Computed values

When BaAg2CuF8 in I-4 is calculated with MS-PBEl, the magnetic moment per atom is 0.08 μB per atom.
We ran r2SCAN on ReWS2Se2 in Pm (remark: doubtful: it includes the strain energy of another functional's geometry) and found that its formation energy is -0.58 eV/atom.
When Fe5RhPt2 in I4/mmm (+2% biaxial strain in the (001) plane) is calculated with PBEsol (remark: doubtful), the E_strain is 5.883 meV per atom.
We ran r2SCAN on Nb3Cr5 in Cmmm and found that its average DOS within approximately ±0.2 eV of the Fermi level is 0.619 states/eV per atom.